Calculated properties

At the rev-vdW-DF2 level, the band of the scissor of SbH2 bonded to Si (one mode per cell) at the reacting site after the step SbH3(g) → SbH2* + H* (at the two atoms of one dimer (bare Si and bare Si)) on clean Si(001)-(2×1) surface (2.4 nm² surface cell) (remark: not checked against measurements; the product may have lower forms) shows an integrated IR absorption intensity per cell, polarised along the surface normal of 0.0 km/mol.

According to r²SCAN+rVV10, the band of the O-H stretch of weakly hydrogen-bonded OH bonded to Si (the higher in wavenumber of 2 such; one mode per cell) at the reacting site after the step Hf-O-H* + ZrCl4 → Hf-O-ZrCl3* + HCl (earlier: HfCl4 binds at O-H and loses Cl as HCl, then H2O replaces the grafted group's Cl with OH, releasing HCl (three times)) on α-cristobalite SiO2(101) with a single-silanol density of 4.9 nm⁻² (1.6 nm² surface cell) (remark: not checked against measurements; the product may have lower forms) has an integrated IR absorption intensity per cell, polarised along the surface normal of 160 km/mol.

At the PBEsol level, the band of the Al-O stretch of OH bonded to two Al and Hf (mixed with the motion of the slab's own bonds; Hf-O stretch of OH bonded to Hf; one mode per cell) at the reacting site after the step O-HfCl3* + H2O → O-HfCl2(OH)* + HCl (earlier: HfCl4 binds at O-H and loses Cl as HCl) on hydroxylated α-Al2O3(0001) (15.3 bridging OH/nm²) (1.4 nm² surface cell) (remark: not checked against measurements; the product may have lower forms; less sure, as it couples to atoms that were held; rough, from few k-points) shows a sum of the two in-plane components of the infrared intensity per cell of 400 km/mol.

At the rev-vdW-DF2 level, the band of the C-H stretch of CH3 bonded to N (the 3rd highest in wavenumber of 3 such; 3 modes per cell) at the reacting site after the step N-H* + SiMe2(NMe2)2 → N-SiMe(NMe2)2* + CH4 on β-Si3N4(0001) surface terminated with 6.0 NH2 and 6.0 NH per nm² (1.5 nm² surface cell) (remark: not checked against measurements; the product may have lower forms) shows an integrated IR absorption intensity per cell, polarised along the surface normal of 120 km/mol.

According to PBEsol, the band of the wag of NH2 bonded to Ga (mixed with the torsion of NH3 bonded to Ga; torsion of NH2 bonded to Ga; the 3rd highest in wavenumber of 3 such; 2 modes per cell) on GaN(0001) with NH2 and NH3 coadsorbed in a 3:1 ratio and occupying all top-layer Ga sites (1.0 nm² surface cell) (remark: not checked against measurements; the slab has an unscreened polarization field) has an integrated IR absorption intensity per cell, polarised along the surface normal of 0.0 km/mol.

At the rev-vdW-DF2 level, the band of the bend of GeH bonded to three Ge (4 modes per cell) at the reacting site before the step Ge-H* + HfCl4 → Ge-HfCl3* + HCl on H-saturated Ge(100)-2×1 (two H per dimer, one on each Ge) (1.3 nm² surface cell) (remark: not checked against measurements) shows an integrated IR absorption intensity per cell, polarised along the surface normal of 0.4 km/mol.